Calculated properties

[TASK] C_2O≡Si• center near the SiO2/3C-SiC(001) interface, 0.8 Å into the 3C-SiC from interface 1 (remark: one site in one model; the same calculation in HSE06 failed its lab check): disproportionation energy U_eff for 2 D^q → D^(q+1) + D^(q−1), q = 0 = 0.92 eV